First-principles data

When SnHfLaKO$_6$ (#99) (biaxial ε$_∥$ = +2.4%, (001) plane) is calculated with DFT-PBEsol, the E$_{strain}$ is 14.63 meV/atom and the half-trace of the in-plane stress tensor (compression negative) is 7.253 GPa.
When Ba3HfTi2O9 (P4mm) (-3% uniaxial strain along [001], other dimensions held) is calculated with MACE-MPA-0 (machine-learned potential), the E$_{strain}$ is 9.064 meV/atom and the uniaxial stress (tension positive) is -8.486 GPa.
When GeSe$_2$ (#122) (ε = +4.5% along [001], all other strain components zero) is calculated with DFT-PBEsol, the E$_{strain}$ is 6.458 meV/atom and the uniaxial stress (tension positive) is 1.673 GPa.
When WS$_2$ (#194) (biaxial ε$_∥$ = +3.6%, (0001) plane) is calculated with PBE+D3(BJ), the E$_{strain}$ is 39.01 meV/atom and the half-trace of the in-plane stress tensor (compression negative) is 9.596 GPa.
We ran PBE+D3(BJ) on GeSi$_2$O$_6$ (#21) (biaxial ε$_∥$ = +2.25%, (001) plane) and found that its E$_{strain}$ is 4.110 meV/atom and its half-trace of the in-plane stress tensor (compression negative) is 2.011 GPa.
We ran PET-OMat-S (machine-learned potential) on GeSiO$_4$ (#65) (biaxial ε$_∥$ = -1.5%, (001) plane) and found that its E$_{strain}$ is 5.042 meV/atom and its half-trace of the in-plane stress tensor (compression negative) is -6.317 GPa.
We ran non-SCC DFTB (tight binding) on w-BN (#186) (ε = +1.5% along [0001], all other strain components zero) and found that its E$_{strain}$ is 2.918 meV/atom and its uniaxial stress (tension positive) is 9.451 GPa.
When Nb$_2$Ta$_2$As$_4$SbP$_3$ (#8) (biaxial ε$_∥$ = -0.5%, (010) plane) is calculated with DFT-PBEsol, the E$_{strain}$ is 1.025 meV/atom and the half-trace of the in-plane stress tensor (compression negative) is -1.764 GPa.